formula & space group & system & functional & electron work function [eV] \\
\hline
SrPdAuAs$_{2}$ & - & (100) film, slab thickness of about 9 Å, indexed in the ordered cell, Au atoms nearest the surface replaced with Ag & r2SCAN meta-GGA & 4.0 \\
Ge2Te3 & P-31m & sheet, 4 layers & r2SCAN+SOC & 5.0 \\